Simulation summary

1. FeAl3Si2 in I4cm, Mn substituting for Fe, 1 in 4: DFT-r2SCAN a 6.051 angstrom, cell parameter along the c axis 9.427 angstrom, ⟨d⟩ from the doped site to its 10 NNs 2.460 angstrom, ΔV/V (per-atom volumes) 0.633 %
2. rhombohedral As₁₄BeTe₂₀ in #148: r²SCAN+D3(BJ) a 10.48 angstrom, cell parameter along the c axis 29.99 angstrom
3. trigonal ordered Sn₀.₂₅Si₀.₇₅ in #156, Sb substitutional on Si (site 3 of 9), 1/27 substitution: DFT-r2SCAN a 4.052 angstrom, cell parameter along the c axis 20.12 angstrom, ⟨d⟩ from the doped site to its 4 NNs 2.719 angstrom, ΔV/V (per-atom volumes) 1.464 %
4. Pd6AuSn12 in R-3: DFT-r2SCAN a 12.00 angstrom, cell parameter along the c axis 10.97 angstrom
5. willemite-II Si3N4 in I-43d: DFT-r2SCAN a 6.442 angstrom
6. Nb₂AgF₁₂, O substitutional on F (site 3 of 6) in a sheet, 1/24 substitution: DFT-r2SCAN a 5.116 angstrom, unit-cell edge length b 5.456 angstrom, thickness d from the bottommost to the topmost atom 7.722 angstrom, ⟨d⟩ from the doped site to its 2 NNs 1.935 angstrom, per-atom area change ΔA/A_0 0.022 %
7. monoclinic As₄Te₃ in #12: DFT-PBEsol a 6.905 angstrom, unit-cell edge length b 3.977 angstrom, cell parameter along the c axis 12.92 angstrom, volumetric mass density 6.488 g/cc, nearest-neighbor distance averaged over all atoms 2.773 angstrom, average bond length from As to its 3 closest atoms 2.713 angstrom
8. hexagonal barium nickelate (BaNiO₃) in #186, vanadium substitutional on Ni, 1/6 substitution: DFT-PBEsol a 5.607 angstrom, cell parameter along the c axis 4.782 angstrom, ⟨d⟩ from the doped site to its 6 NNs 1.885 angstrom, ΔV/V (per-atom volumes) 0.502 %